Computed values

Crystal & Case & Theory & Remark & Energy relative to AbA Ba stacking [meV per unit cell] \\
\hline
an antiparallel bilayer of boron phosphide on MoS2 midway between AbA Ba and AbA Cb stacking & sites lettered from the bottom, anions in capitals, strained to a common lattice & rev-vdW-DF2 in Quantum ESPRESSO on VASP's geometries & not checked against measurements; sensitive to the choice of valence shells & -5.47 \\